Simulation summary

crystal  space group  theory  volume [Å³/atom]
double perovskite Sr2YSbO6  -  DFT (r2SCAN)  14.1
La4ReSi5O18  No. 1  DFT (r2SCAN)  14.9
LaAg(IO3)4  No. 9  r2SCAN+rVV10  15.9
Hf2Rh5Ga  Pbam  DFT (r2SCAN)  15.0
MnZnAs  No. 11  DFT (r2SCAN)  16.3
SrPd  No. 63  DFT-PBEsol  26.1
Mn3FeAl4  No. 123  DFT (r2SCAN)  13.6
hydroxyl topaz (Al2SiO4(OH)2)  No. 33  DFT (r2SCAN)  8.1